HSE06-D3(BJ)//r2SCAN+rVV10 run on non-crystalline Si₃N₄ with 4.3 surface NH₂ and 4.3 surface NH per square nanometer, inhibitor layer of pyrrole (bound by pyrrole → C4H4N* + H*, opening a bond of the surface), supercell area of 1.16 nm² (remark: r2SCAN+rVV10 missed its lab check on layers' densities and losses; one more molecule would fit; one patch of a glass that a learned potential made; sensitive to the site; the slab has a lower form; this layer may not form) finished: incremental reaction energy per molecule from 0.9 to 1.7 molecules per nm² = -1.13 eV, incremental reaction energy per molecule from 1.7 to 2.6 molecules per nm² = 0.01 eV
optB88-vdW on rev-vdW-DF2 geometries run on pristine (0001) face of the α polymorph of Al₂O₃, ordered monolayer of the phosphonic acid C11H25O4P (R-PO(OH)2 → RPO3H* + H*, R = 11-hydroxyundecyl, H* on a surface anion) (remark: not checked against measurements; a small difference, which magnifies errors; at one density or more, protons moved, so the layer isn't quite the equation's product; at one density or more, includes a rearrangement of the surface) finished: incremental reaction energy per added molecule (2.56 → 3.41 nm⁻², negative if exothermic) = -3.0 eV, incremental reaction energy per added molecule (3.41 → 5.11 nm⁻², negative if exothermic) = -4.6 eV
optB88-vdW on rev-vdW-DF2 geometries run on bare Mo(110), ordered monolayer of the thiol C12H23F3S (R-SH → RS* + ½ H2, R = 12,12,12-trifluorododecyl) (remark: not checked against measurements; a small difference, which magnifies errors) finished: incremental reaction energy per added molecule (3.58 → 4.09 nm⁻², negative if exothermic) = -3.9 eV, incremental reaction energy per added molecule (4.09 → 4.77 nm⁻², negative if exothermic) = -3.3 eV
r2SCAN+rVV10 on rev-vdW-DF2 geometries run on pristine Cu(100), ordered monolayer of the amine C18H39N (R-NH2 → RNH2*, R = octadecyl) (remark: not checked against measurements; a small difference, which magnifies errors) finished: incremental reaction energy per added molecule (3.94 → 4.51 nm⁻², negative if exothermic) = -1.4 eV
r2SCAN+rVV10 on rev-vdW-DF2 geometries run on bare TiN(100), ordered monolayer of the alkyne C10H18 (R-C≡CH → RCC* + ½ H2, R = octyl) (remark: not checked against measurements; a small difference, which magnifies errors) finished: incremental reaction energy per added molecule (3.20 → 3.74 nm⁻², negative if exothermic) = -1.2 eV, incremental reaction energy per added molecule (3.74 → 4.48 nm⁻², negative if exothermic) = -1.1 eV
r2SCAN+rVV10 on rev-vdW-DF2 geometries run on adsorbate-free Cu₂O(111), ordered monolayer of the thiol C11H24OS (R-SH → RS* + H*, R = 11-hydroxyundecyl, H* on a surface anion) (remark: not checked against measurements; a non-stoichiometric surface may be more stable; a small difference, which magnifies errors; at one density or more, the molecules pull a cation off the surface, and may etch it; at one density or more, includes a rearrangement of the surface) finished: incremental reaction energy per added molecule (3.23 → 4.84 nm⁻², negative if exothermic) = -2.9 eV
optB88-vdW on rev-vdW-DF2 geometries run on pristine W(110), ordered monolayer of the sulfonic acid C6H6O3S (R-SO3H → RSO3* + ½ H2, R = phenyl) (remark: not checked against measurements; a small difference, which magnifies errors) finished: incremental reaction energy per added molecule (3.54 → 4.04 nm⁻², negative if exothermic) = -4.1 eV, incremental reaction energy per added molecule (4.04 → 4.72 nm⁻², negative if exothermic) = -3.5 eV
optB88-vdW//r2SCAN+rVV10 run on bare Ru(0001) surface, inhibitor layer of hexamethyldisilazane (bound by SiMe3(NHSiMe3) → Si2C6H18N* + ½ H2), supercell area of 1.57 nm² (remark: r2SCAN+rVV10 missed its lab check on layers' densities and losses; its electronic state is in doubt) finished: incremental reaction energy per molecule from 1.9 to 2.5 molecules per nm² = -0.48 eV
r2SCAN+rVV10 on rev-vdW-DF2 geometries run on HfO₂(1̄11) (monoclinic, clean surface), ordered monolayer of the phosphonic acid C11H25O3P (R-PO(OH)2 → RPO3H* + H*, R = undecyl, H* on a surface anion) (remark: not checked against measurements; a small difference, which magnifies errors; at one density or more, a proton has passed between the heads, so the equation gives their average form; at one density or more, protons moved, so the layer isn't quite the equation's product) finished: incremental reaction energy per added molecule (2.29 → 4.58 nm⁻², negative if exothermic) = -2.7 eV
rev-vdW-DF2//r2SCAN+rVV10 run on clean TiSi₂(001) with the C54 structure, inhibitor layer of acetic acid (bound by AcOH → C2H3O2* + H*), supercell area of 1.57 nm² (remark: r2SCAN+rVV10 missed its lab check on layers' densities and losses; the slab has a lower form) finished: incremental reaction energy per molecule from 0 to 0.6 molecules per nm² = -2.43 eV, incremental reaction energy per molecule from 0.6 to 1.3 molecules per nm² = -2.42 eV, incremental reaction energy per molecule from 1.3 to 1.9 molecules per nm² = -2.20 eV, incremental reaction energy per molecule from 1.9 to 2.6 molecules per nm² = -1.81 eV, incremental reaction energy per molecule from 2.6 to 3.2 molecules per nm² = -2.17 eV, incremental reaction energy per molecule from 3.2 to 3.8 molecules per nm² = -0.97 eV
optB88-vdW on rev-vdW-DF2 geometries run on anatase-type TiO₂ with a clean exposed (101) plane, ordered monolayer of the phosphonic acid C12H27O3P (R-PO(OH)2 → RPO3H* + H*, R = dodecyl, H* on a surface anion) (remark: not checked against measurements; a small difference, which magnifies errors) finished: incremental reaction energy per added molecule (2.58 → 3.45 nm⁻², negative if exothermic) = -3.3 eV
rev-vdW-DF2 run on bare monoclinic ZrO2(-111), ordered monolayer of the sulfonic acid C8H18O3S (R-SO3H → RSO3* + H*, R = octyl, H* on a surface anion) (remark: not checked against measurements; a small difference, which magnifies errors) finished: incremental reaction energy per added molecule (2.25 → 4.51 nm⁻², negative if exothermic) = -2.0 eV
rev-vdW-DF2 run on pristine Ag(111), ordered monolayer of the thiol C6H5F9S (R-SH → RS* + ½ H2, R = 1H,1H,2H,2H-perfluorohexyl) (remark: not checked against measurements; without the metal adatoms that real thiolates bind; a small difference, which magnifies errors) finished: incremental reaction energy per added molecule (2.32 → 2.78 nm⁻², negative if exothermic) = -1.0 eV, incremental reaction energy per added molecule (2.78 → 3.47 nm⁻², negative if exothermic) = -1.1 eV
r2SCAN+rVV10 run on a-SiO₂ with an OH site density of 4.1 sites/nm², inhibitor layer of 1,2,4-triazole (bound by triazole + OH* → C2H2N3* + H2O), supercell area of 1.45 nm² (remark: this method missed its lab check on layers' densities and losses; one patch of a glass that a learned potential made; the full layer is unfavourable at 200 °C and 100 Pa; the slab has a lower form; this layer may not form) finished: incremental reaction energy per molecule from 2.8 to 3.4 molecules per nm² = 0.70 eV, incremental reaction energy per molecule from 3.4 to 4.1 molecules per nm² = 1.52 eV
rev-vdW-DF2//r2SCAN+rVV10 run on amorphous WO₃ with 4.1 OH/nm² (model of the native oxide on W), inhibitor layer of trimethoxy(propyl)silane (bound by Si(nPr)(OMe)3 + H* → SiC5H13O2* + CH4O), supercell area of 1.46 nm² (remark: r2SCAN+rVV10 missed its lab check on layers' densities and losses; one patch of a glass that a learned potential made) finished: incremental reaction energy per molecule from 0 to 0.7 molecules per nm² = -0.84 eV, incremental reaction energy per molecule from 0.7 to 1.4 molecules per nm² = -0.51 eV, incremental reaction energy per molecule from 1.4 to 2 molecules per nm² = -0.59 eV, incremental reaction energy per molecule from 2 to 2.7 molecules per nm² = 0.43 eV
optB88-vdW//r2SCAN+rVV10 run on bare Co(0001) surface, inhibitor layer of aniline (bound by aniline → C6H6N* + ½ H2), supercell area of 1.47 nm² (remark: r2SCAN+rVV10 missed its lab check on layers' densities and losses) finished: incremental reaction energy per molecule from 0 to 0.7 molecules per nm² = -1.27 eV, incremental reaction energy per molecule from 0.7 to 1.4 molecules per nm² = -0.99 eV, incremental reaction energy per molecule from 1.4 to 2 molecules per nm² = -0.82 eV, incremental reaction energy per molecule from 2 to 2.7 molecules per nm² = -0.54 eV